{"formula": "cubic Mg6VO8", "sg": "Fm-3m, #225", "xc": "r2SCAN+U", "elastic constant C11 [GPa]": 232, "elastic constant C12 [GPa]": 109, "elastic constant C44 [GPa]": 127}
{"formula": "triclinic BaCu2SiSe3S", "sg": "P1, #1", "xc": "r2SCAN+rVV10", "elastic constant C11 [GPa]": 91.7, "elastic constant C12 [GPa]": 36.1, "elastic constant C13 [GPa]": 21.0, "elastic constant C22 [GPa]": 73.0, "elastic constant C23 [GPa]": 21.3, "elastic constant C33 [GPa]": 51.0}
{"formula": "triclinic BaCu2SnSe3S", "sg": "P1, #1", "xc": "r2SCAN+rVV10", "elastic constant C44 [GPa]": 17.1, "elastic constant C55 [GPa]": 18.8, "elastic constant C66 [GPa]": 18.9, "elastic constant C14 [GPa]": 1.5, "elastic constant C15 [GPa]": 4.7, "elastic constant C16 [GPa]": 7.5}
{"formula": "NbNi9Ge2", "sg": "P4/mmm", "xc": "r2SCAN meta-GGA", "elastic constant C11 [GPa]": 322, "elastic constant C12 [GPa]": 161, "elastic constant C13 [GPa]": 172, "elastic constant C33 [GPa]": 303, "elastic constant C44 [GPa]": 119, "elastic constant C66 [GPa]": 111}
{"formula": "orthorhombic Sr2SiO4", "sg": "Fddd, #70", "xc": "r2SCAN meta-GGA", "elastic constant C11 [GPa]": 165, "elastic constant C12 [GPa]": 52.1, "elastic constant C13 [GPa]": 63.3, "elastic constant C22 [GPa]": 143, "elastic constant C23 [GPa]": 41.9, "elastic constant C33 [GPa]": 223}
{"formula": "Sr3Ag4Ge2", "sg": "C2/m", "xc": "r2SCAN meta-GGA", "elastic constant C46 [GPa]": 3.1}
{"formula": "monoclinic Li3FeO4", "sg": "P2/c, #13", "xc": "r2SCAN+U", "elastic constant C44 [GPa]": 82.3, "elastic constant C55 [GPa]": 75.7, "elastic constant C66 [GPa]": 65.3, "elastic constant C15 [GPa]": 21.1, "elastic constant C25 [GPa]": -17.1, "elastic constant C35 [GPa]": -7.8}
{"formula": "Ti2Nb4Ga3C3", "sg": "C2/c", "xc": "r2SCAN meta-GGA", "elastic constant C46 [GPa]": 0.4}